Computed values

O-deficient, Al-doped monoclinic ZrO2 (P21/c), 6.25% of cation sites holding Al and 1.56% of O sites empty for charge neutrality, ε_xx = ε_yy = +3% referred to the polar phase's (111) plane, this phase's own lowest-energy orientation, one SQS realization, Zr30Al2O63
functional: r2SCAN+rVV10
remark: not checked against measurements
calculated band gap (counting any defect levels): 4.25 eV